{"compound": "the third transition state in the aqueous oxidation of the Si-Si bond of SiH2(OH)-SiH(SiH3)2 (a cluster model of silicon) by peracetic acid", "system": "3 further explicit waters, etchant at 1 mol/L, multistep oxidation; at this point: Si-O forms, Si-Si breaks, O-O breaks and 2 H transfers", "method": "B3LYP-D4/C-PCM", "Si-Si distance (bond to the leaving group) [Å]": 2.431, "magnitude of the imaginary frequency [cm-1]": 426}
{"compound": "aqueous SiF-Si under the dimer of a nine-atom cage cut from Si(100) and capped with H", "system": "reactant, before attack at the bond written as a dash", "method": "B3LYP-D4/C-PCM", "Si-Si distance (bond to the leaving group) [Å]": 2.354}
{"compound": "the first transition state in the aqueous cleavage of the Si-Si bond of Si(OH)3-SiH3 (a cluster model of silicon) by H3PO4", "system": "3 further explicit waters, etchant at 1 mol/L, associative path; at this point: Si-O forms", "method": "B3LYP-D4/C-PCM", "remark": "the vibrations don't confirm a saddle", "Si-Si distance (bond to the leaving group) [Å]": 2.340, "Si-O distance (forming bond) [Å]": 2.030, "angle between the forming bond and the bond to the leaving group [degrees]": 79}
{"compound": "gas-phase oxidative addition IrCp + Si2H6 → Ir(SiH3)2Cp", "method": "ωB97X-D3(BJ)", "Si-Si distance (broken bond, in the product) [Å]": 3.09, "Si-Si Mayer bond order (broken bond, in the product)": 0.13, "Ir-Si distance (shorter new bond in the product) [Å]": 2.34, "Ir-Si Mayer bond order (shorter new bond in the product)": 0.96, "Ir-Si distance (longer new bond in the product) [Å]": 2.35, "Ir-Si Mayer bond order (longer new bond in the product)": 0.95}